Calculated properties

1. NiSi (Pnma, No. 62), V_Si–P complex, 6 Ni and 2 Si around the phosphorus atom: PBEsol on rescaled r²SCAN geometries (remark: not checked against measurements) vacancy trapping energy of interstitial phosphorus neglecting zero-point energy (positive when trapping is favorable) 4.52 eV, P–vacancy binding energy (relative to interstitial P, positive for attraction, with r2SCAN ZPE correction) 4.53 eV
2. Rh (Fm-3m), P trapped at a vacancy, P next to 12 Rh: r2SCAN (remark: not checked against measurements; it has a very soft mode at the vacancy, so its vibrations are rough) ZPE-corrected binding energy of interstitial phosphorus to the vacancy (positive for attraction) 2.94 eV
3. Ru (P6₃/mmc, No. 194), one phosphorus atom captured by a single vacancy, P in 12-fold Ru coordination: r2SCAN (remark: not checked against measurements; the small cell strains the interstitial, raising its energy) vacancy trapping energy of interstitial phosphorus neglecting zero-point energy (positive when trapping is favorable) 5.82 eV, ZPE-corrected binding energy of interstitial phosphorus to the vacancy (positive for attraction) 5.89 eV
4. Mo (Im3̄m, No. 229), one phosphorus atom captured by a single vacancy, P in 14-fold Mo coordination: r2SCAN (remark: not checked against measurements) vacancy trapping energy of interstitial phosphorus neglecting zero-point energy (positive when trapping is favorable) 6.92 eV, ZPE-corrected binding energy of interstitial phosphorus to the vacancy (positive for attraction) 6.97 eV
5. CuAl₂ (I4/mcm, No. 140), V_Al–P complex, 2 Cu and 4 Al around the phosphorus atom: r2SCAN (remark: not checked against measurements) vacancy trapping energy of interstitial phosphorus neglecting zero-point energy (positive when trapping is favorable) 1.87 eV, ZPE-corrected binding energy of interstitial phosphorus to the vacancy (positive for attraction) 1.88 eV
6. Al₃Sc (Pm3̄m, No. 221), V_Sc–P complex, 8 Al and 1 Sc around the phosphorus atom: RPBE on rescaled r²SCAN geometries (remark: not checked against measurements) vacancy trapping energy of interstitial phosphorus neglecting zero-point energy (positive when trapping is favorable) 1.38 eV, P–vacancy binding energy (relative to interstitial P, positive for attraction, with r2SCAN ZPE correction) 1.39 eV